{"compound": "MgFe2(PO4)2(OH)2·8H2O", "space_group": "P-1", "method": "r2SCAN+U", "electron density of states mass [m_e]": 21, "effective density of conduction states at 300 K [per cm³]": 2.5e+21, "distance to the next conduction band of its spin [eV]": 0.04, "hole mass [m_e]": 3.0, "hole density of states mass [m_e]": 5.9, "effective density of valence states at 300 K [per cm³]": 3.6e+20}
{"compound": "Ga₄InZn₂", "space_group": "#71", "method": "r2SCAN", "states at the Fermi level per eV per atom of its element (Zn 3d)": 0.012, "states at the Fermi level per eV per atom of its element (In 5s)": 0.19, "states at the Fermi level per eV per atom of its element (In 5p)": 0.22, "states at the Fermi level per eV per atom of its element (Ga 4s)": 0.082, "states at the Fermi level per eV per atom of its element (Ga 4p)": 0.35}
{"compound": "Al₂MnBr₂Cl₆", "space_group": "#12", "method": "r2SCAN+U+rVV10", "magnetic moment [μB per atom]": 0.0}
{"compound": "HgLa₂S₄", "space_group": "#12", "method": "r2SCAN+rVV10", "mean Bader charge (La) [e]": 1.95, "mean Bader charge (Hg) [e]": 0.52, "mean Bader charge (S) [e]": -1.11}